Calculations on TiCl4 adsorbed on chlorinated monoclinic HfO2(-111), with 2.3 terminal Cl and 6.9 bridging Cl per nm² (coverage 0.76 per nm², intact) with r2SCAN+rVV10 (remark: not checked against measurements) yield an adsorption energy (negative if bound) of -0.38 eV. Calculations on hexafluoroacetylacetone (enol) adsorbed on α-cristobalite SiO2(101) with 4.9 Si-CH3 per nm² (molecular adsorption, coverage 0.61 nm⁻²) with rev-vdW-DF2//r2SCAN+rVV10 (remark: not checked against measurements) yield an adsorption energy (negative if bound) of -0.36 eV. With RPBE, we obtain for NH3 on the bare aluminum (111) surface (molecular adsorption, coverage 0.91 nm⁻²) (remark: the same calculation in r2SCAN+rVV10 missed its lab check) an adsorption energy (negative if bound) of -0.40 eV. Calculations on SiCl(CH3)3 adsorbed on Ir(111) with rev-vdW-DF2 (remark: this method missed its lab check) yield an adsorption energy (negative if bound) of -0.63 eV and a formation energy (against CH4(g), SiH4(g), HCl(g) and H2(g)) of -0.97 eV.